Calculated properties

diamond cubic elemental silicon, complex formed by a substitutional indium impurity and a vacancy, charge -1, spin 1, about D3d symmetry, nucleus: Si with 3 Si at 2.35 to 2.39 Å and 1 In at 2.83 Å, with the most spin, mean of 6 alike by HSE06 hybrid DFT (remark: the isotropic part lacks core polarization) => isotropic ²⁹Si hyperfine coupling a -96.6 MHz, axial ²⁹Si hyperfine coupling b (A∥ = a + 2b) -11.4 MHz